First-principles data

r2SCAN run on Au2Pd2Ti in C2/m, #12 finished: unscreened Drude plasma energy = 3.93 eV, lowest principal unscreened plasma frequency = 3.69 eV, solar absorptance of an opaque sample = 41 %, daylight transmittance of a 10 nm film = 14 %, spectral width of the hyperbolic regime = 0.00 eV, interband ε2 averaged over 800–2500 nm = 31